Computed values

Task: estimate the r2SCAN meta-GGA result for orthorhombic Ni7PdPtFe3 [Fmmm].
Answer: formation energy -0.15 eV per atom